Simulation summary

Formula & Space group & Case & Functional & Remark & Result \\
\hline
combined attack of HF and H3O⁺ on a GaCl2(H2O)-OGa(OH)2(H2O) cluster representing Ga2O3 with Ga–O bond rupture in aqueous medium & - & with 3 extra waters treated explicitly, 1 mol L⁻¹ preassembled etchant, metal first coordinates the incoming group & B3LYP-D4/C-PCM & this method missed its lab check; rough, as its top isn't a saddle; the metal has fewer neighbors than in many solids, so may react far more easily than its film; the metal may hold too few waters; ωB97M-V's barriers on metals are below measured ones; forms with a further bridge, which can be much lower, were left out & Gibbs free energy at 25 °C of the upper point relative to the lower point (points taken from the ωB97M-V barrier) 27.7 kJ/mol \\
clean TiN(100) & - & Si atom (in C4H12NSi; bonded to 2 H and N, and to N of the surface) of the adsorbed product of the step SiH2(NEt2)2 → SiH2(NEt2)* + NEt2*, θ = 0.86 nm⁻² & r²SCAN ΔSCF on r²SCAN+rVV10 geometries & not checked against measurements; the program warned about the relaxation's electronic state; the product may have lower forms; the hole is probably overscreened in this small cell & core-level Si 2p3/2 binding-energy shift (relative to Si bonded to 2 H and 2 N in gaseous SiH2(NEt2)2, after adding the adsorbate-free surface's work function) -1.37 eV; final-state (screening) part of the Si 2p3/2 shift (relative to Si bonded to 2 H and 2 N in gaseous SiH2(NEt2)2, after adding the adsorbate-free surface's work function) -2.38 eV \\
Al1 Ga1 Sb2 & P-4m2 & B_Al, ordered alloy & r²SCAN+rVV10 & - & Bader charge on B for defect charge state q = 0 -0.32 e \\
amorphous In-Ga-Zn-O (In:Ga:Zn = 2:1:3) & - & O atom (bonded to 1 In, 1 Ga and 1 Zn at 1.81 to 2.09 Å), pristine, quenched model 6 & r2SCAN & such values missed their lab check; a learned potential made the glass & ¹⁷O quadrupolar coupling constant C_Q 4.12 MHz; asymmetry ηQ of the quadrupole coupling tensor 0.10 \\
ZnO (space group P6_3mc) doped with 5.9×10²⁰ cm⁻³ of Mo replacing 1.39% of the Zn atoms & - & ordered neutral dopants, r2SCAN lattice parameters of the pristine host, site symmetry 3m, spin-orbit coupling neglected & r2SCAN & not checked against measurements & height of the Fermi level above the conduction band bottom in the undoped crystal with the same free-electron density and a uniform neutralising background 1.222 eV \\
interstitial H in amorphous In-Ga-Sn-Zn oxide (In:Ga:Sn:Zn = 2:1:1:2) & - & simulation cell of 145 atoms, sample ID 2 & HSE06 (relaxed in HSE06) & a learned potential made the glass; the activation energy is too high, to judge by measurements on In-Ga-Zn oxides & macroscopic migration barrier, highest saddle on the easiest long-range path minus deepest-site energy, q = +1 1.33 eV \\
layered hexagonal (held flat) AlN with Zn on 16.7% of the cation sites and Si on 16.7% of the cation sites & - & clamped to the wurtzite phase's (0001) plane at +3% biaxial strain, one quasi-random Al32Zn8Si8N48 cell & r²SCAN+rVV10 & not checked against measurements & energy relative to the wurtzite film 320.6 meV per formula unit \\
4H-carborundum & P63mc & Ti_Si-O_i, 4H, q = +1, Cs symmetry & r2SCAN & - & O-C bond distance at the defect site 1.372 Å; total spin magnetic moment 1 μ_B \\